DFT results

Formula & Case & Functional & Remark & Quadrupole coupling C_Q of ¹⁷O [MHz] \\
\hline
non-crystalline InGaZnO$_4$ & O atom (bonded to 2 In and 1 Ga; 3.13 Å from the defect) at an O vacancy holding two H (charge +2; as one H on metal and a hydroxyl; the missing O was bonded to 2 Ga and 1 Zn; nearest metals Ga at 2.0 Å, Zn at 2.1 Å, Ga at 2.5 Å, Ga at 3.1 Å and In at 3.4 Å) & LAK on r2SCAN geometries & such values missed their lab check; a learned potential made the glass & 5.14 \\